First-principles data

Ti2TaAlC2 (space group P-3m1), P substituting for C (next to 3 Ta and 3 Ti), 1 in 16 / HSE06 (remark: doubtful) / substitution energy 1.93 eV
Au₂PtIrBa₆ (space group R3), neutral platinum interstitial, 30-atom cell / HSE06 / density of states within about 0.4 eV of the Fermi level 0.511 states/eV per atom